Simulation summary

adsorbed Sb cluster of size n = 6 on Rh(111) (before reaction with the surface) was studied in RPBE (remark: the same calculation in r2SCAN+rVV10 missed its lab check; a larger cell may hold a lower, longer shape), where its energy of the heaped or upright form less the flat-lying form equals 4.35 eV.
An N atom (in a molecule with no bond to the surface; bonded to 2 N; accepting an H bond from O) of intact adsorbed benzotriazole on SiO2(101) (α-cristobalite, OSiMe3: 2.4 nm⁻², OH: 2.4 nm⁻²) (adsorbate coverage of 0.61 per nm²) was studied in r2SCAN on r2SCAN+rVV10 geometries (remark: one of several forms of this termination), where its Bader charge of N (ground state) equals -0.12 e, its Bader charge of N (with the core hole, counting its charge) equals -0.39 e and its adsorbate's gain of Bader electrons with the core hole (which overstates the charge transfer) equals 0.10.